First-principles data

## Bi2Pd3Cs (P-3m1)
r2SCAN+rVV10 results
formation energy: -0.36 eV/atom

## Pt3TlGa2 (P6/mmm)
PBE results
formation energy: -0.35 eV/atom

## AgBa2Ge (Pmmn)
PBE results
formation energy: -0.40 eV/atom

## ordered AgI0.5Br0.5 (Fd-3m)
r2SCAN+rVV10 results
formation energy: -0.34 eV/atom

## LuPtTe (P4/nmm)
r²SCAN results
formation energy: -1.16 eV/atom

## NiRaSi (P4/nmm)
r²SCAN results
formation energy: -0.41 eV/atom

## AuBaSi (P213)
r²SCAN results
formation energy: -0.70 eV/atom

## PbPt4As4P2 (Cc)
r²SCAN results
formation energy: -0.58 eV/atom

## Lu2O2(SO4) (I-42m)
PBE results
formation energy: -2.56 eV/atom

## SnCuZr (Pnma)
r²SCAN results
formation energy: -0.43 eV/atom

## Rh3MgH4 (Pm-3m)
r2SCAN+rVV10 results
formation energy: -0.20 eV/atom

## Ga2Pt3Si4 (P-3m1)
r²SCAN results
formation energy: -0.54 eV/atom

## ζ′-SnAu5
PBE results
formation energy: -0.04 eV/atom
measured: formation enthalpy = -34.8 kJ/mol (ζ′, hcp)

## AuCa (Pnma)
PBE results
formation energy: -0.82 eV/atom

## Pt2HfY (Pmmn)
r2SCAN+rVV10 results
formation energy: -1.22 eV/atom

## Ir2LuGe2 (I4/mmm)
r2SCAN+rVV10 results
formation energy: -0.75 eV/atom